Computed values

- orthorhombic InAl5P2As3Sb (Pmm2): WC (remark: doubtful: it includes the strain energy of another functional's geometry) mixing energy relative to In6P2As3Sb and Al6P2As3Sb in the Pmm2 structure 9.220 meV per atom